Simulation summary

According to LDA, Sr2Cu3S4O (Imm2) (remark: doubtful: the cell and its end members may not have kept one structure) has a formation energy referenced to the Immm phases of Sr2Cu3O5 and Sr2Cu3S5 of 90.02 meV per atom.